DFT results

dissociative electron attachment to gas-phase Ru(C6H6)2 producing Ru(C6H6)⁻ and C6H6 / B2GP-PLYP-D3(BJ)//ωB97X-D3(BJ) (remark: not checked against measurements) / thermodynamic energy threshold E_thr at 0 K 1.92 eV
gas-phase dissociative ionization e⁻ + SiMeCl2 → SiMeCl⁺ + Cl + 2 e⁻ / PBE0-D3(BJ)//ωB97X-D3(BJ) (remark: not checked against measurements) / thermodynamic energy threshold E_thr at 0 K 11.93 eV
the gas-phase dissociative electron attachment e⁻ + ZnCl(O2CH) → Zn(O2CH)⁻ (rearranged) + Cl / ωB97M-V//ωB97X-D3(BJ) (remark: not checked against measurements) / thermodynamic energy threshold E_thr at 0 K 2.45 eV
the gas-phase ion-pair formation e⁻ + SbHF → SbH⁺ + F⁻ + e⁻ / ωB97M-V//ωB97X-D3(BJ) (remark: not checked against measurements) / thermodynamic energy threshold E_thr at 0 K 9.45 eV
the gas-phase ion-pair formation e⁻ + HfCl3(dmp) → HfCl2(dmp)⁺ + Cl⁻ + e⁻, dmp: 3-dimethylaminopropyl / PBE0-D3(BJ)//ωB97X-D3(BJ) (remark: not checked against measurements) / thermodynamic energy threshold E_thr at 0 K 6.93 eV
gas-phase dissociative ionization e⁻ + HiPr-fmd → (CH3)2CHNCHNH + iPr⁺ + 2 e⁻, parent molecule: N,N'-diisopropylformamidine / r²SCAN-D4//ωB97X-D3(BJ) / thermodynamic energy threshold E_thr at 0 K 10.47 eV
the gas-phase dissociative ionization e⁻ + Hf(NH2)2(NMe2) → Hf(NH2)2⁺ + NMe2 + 2 e⁻ / CCSD(T)//ωB97X-D3(BJ) (remark: not checked against measurements) / thermodynamic energy threshold E_thr at 0 K 10.21 eV
dissociative (e,2e) reaction of gas-phase RuCl3(NH2) leading to neutral RuCl2(NH2) and the Cl⁺ ion / ωB97M-V//ωB97X-D3(BJ) (remark: not checked against measurements) / thermodynamic energy threshold E_thr at 0 K 15.56 eV
the gas-phase dissociative ionization e⁻ + RuBr2(CO) → RuBr2⁺ + CO + 2 e⁻ / B2GP-PLYP-D3(BJ)//ωB97X-D3(BJ) (remark: not checked against measurements; a ground state's spin is unsure) / thermodynamic energy threshold E_thr at 0 K 10.72 eV
the gas-phase dissociative ionization e⁻ + P(O)H2 → P(O)H + H⁺ + 2 e⁻ / CCSD(T)//ωB97X-D3(BJ) (remark: not checked against measurements) / thermodynamic energy threshold E_thr at 0 K 15.60 eV
gas-phase dissociative electron attachment e⁻ + MoO(OMe) → Mo(OMe) + O⁻ / ωB97M-V//ωB97X-D3(BJ) (remark: not checked against measurements; unsure, as CCSD(T) disagrees) / thermodynamic energy threshold E_thr at 0 K 5.14 eV
polar dissociation of an isolated HfCl3(OAc) molecule to HfCl3⁺ and OAc⁻ by electron impact / B2GP-PLYP-D3(BJ)//ωB97X-D3(BJ) (remark: not checked against measurements) / thermodynamic energy threshold E_thr at 0 K 10.34 eV
gas-phase dissociative ionization e⁻ + Hguan → (CH3)2NC(NH)NCH(CH3)2 + iPr⁺ + 2 e⁻, parent molecule: N,N'-diisopropyl-N'',N''-dimethylguanidine / r²SCAN-D4//ωB97X-D3(BJ) / thermodynamic energy threshold E_thr at 0 K 10.31 eV
gas-phase dissociative ionization e⁻ + SiMe(NHMe) → Si(NHMe)⁺ + CH3 + 2 e⁻ / B2GP-PLYP-D3(BJ)//ωB97X-D3(BJ) (remark: not checked against measurements) / thermodynamic energy threshold E_thr at 0 K 9.61 eV
the gas-phase dissociative ionization e⁻ + CuCl → Cu + Cl⁺ + 2 e⁻ / ωB97M-V//ωB97X-D3(BJ) (remark: not checked against measurements) / thermodynamic energy threshold E_thr at 0 K 16.78 eV
gas-phase dissociative ionization e⁻ + SnMe3Ph → SnMe3 + Ph⁺ + 2 e⁻ / ωB97M-V//ωB97X-D3(BJ) (remark: not checked against measurements) / thermodynamic energy threshold E_thr at 0 K 11.51 eV
the gas-phase ion-pair formation e⁻ + Ta(SiH3)F4 → Ta(SiH3)F3⁺ + F⁻ + e⁻ / B2GP-PLYP-D3(BJ)//ωB97X-D3(BJ) (remark: not checked against measurements) / thermodynamic energy threshold E_thr at 0 K 9.85 eV
S⁻ formation from gas-phase BS by electron attachment with loss of atomic B / r²SCAN-D4//ωB97X-D3(BJ) (remark: not checked against measurements) / thermodynamic energy threshold E_thr at 0 K 3.98 eV
gas-phase dissociative ionization e⁻ + SiCl2(OMe) → SiCl2⁺ + OCH3 + 2 e⁻ / r²SCAN-D4//ωB97X-D3(BJ) (remark: not checked against measurements) / thermodynamic energy threshold E_thr at 0 K 12.44 eV
gas-phase dissociative electron attachment e⁻ + LaCl2(NMe2) → LaCl(NMe2) + Cl⁻ / CCSD(T)//ωB97X-D3(BJ) (remark: not checked against measurements) / thermodynamic energy threshold E_thr at 0 K 1.78 eV
the gas-phase ion-pair formation e⁻ + NEtMe → CH3NCHCH3⁺ + H⁻ + e⁻, parent molecule: ethylmethylaminyl radical / B2GP-PLYP-D3(BJ)//ωB97X-D3(BJ) (remark: not checked against measurements) / thermodynamic energy threshold E_thr at 0 K 9.37 eV
reaction CF2Br(g) + e⁻ → CF2⁺(g) + Br⁻(g) + e⁻ / CCSD(T)//ωB97X-D3(BJ) (remark: not checked against measurements) / thermodynamic energy threshold E_thr at 0 K 9.45 eV
dissociative electron attachment to gas-phase Pt(CO)3(PH3) producing Pt(CO)3⁻ and PH3 / ωB97M-V//ωB97X-D3(BJ) (remark: not checked against measurements) / thermodynamic energy threshold E_thr at 0 K -0.47 eV
dissociative attachment of a free electron to an isolated AgI molecule to form Ag⁻ and I / B2GP-PLYP-D3(BJ)//ωB97X-D3(BJ) (remark: not checked against measurements; includes a large, rough spin-orbit shift) / thermodynamic energy threshold E_thr at 0 K 1.22 eV